## LaO₂ [Immm], Zr(La) center, 1 of 10 replaced
DFT-PBEsol results
net spin magnetisation per cell: 1 μ_B
maximum local spin moment: 0.269 μ_B

## ordered Ge₁.₅Si₁.₅N₄ [P3], Al(Ge) center (site 1 of 2), 1 of 6 replaced
DFT-PBEsol results
remark: doubtful
net spin magnetisation per cell: 0.499 μ_B
maximum local spin moment: 0.145 μ_B

## chalcopyrite AgAlS2 [I-42d], Fe substituting for Al, 10% Fe
DFT (LDA) results
net spin magnetisation per cell: 4.999 μ_B
maximum local spin moment: 3.343 μ_B

## V3S5 [P1], neutral S vacancy (site 2 of 10), 32-atom cell
DFT (r2SCAN) results
remark: doubtful
net spin magnetisation per cell: 8.003 μ_B
maximum local spin moment: 2.114 μ_B

## RuIn2BiO8 [Cmmm], neutral In vacancy, 24-atom cell
HISS results
net spin magnetisation per cell: 1 μ_B
maximum local spin moment: 1.157 μ_B

## ordered WSe₁.₅Te₀.₅ [Pmm2], Bi(W) center (site 1 of 4), 1 of 8 replaced
DFT (LDA) results
remark: doubtful
net spin magnetisation per cell: 0.191 μ_B
maximum local spin moment: 0.036 μ_B

## Ba₂O₆SnTi [Amm2], neutral Cuᵢ center, 30 atoms per supercell
Hartree-Fock results
remark: doubtful
net spin magnetisation per cell: 1 μ_B
maximum local spin moment: 0.789 μ_B

## BiCl₆CsMn [P312], neutral Csᵢ center, 27 atoms per supercell
DFT-PBEsol results
net spin magnetisation per cell: 14 μ_B
maximum local spin moment: 4.361 μ_B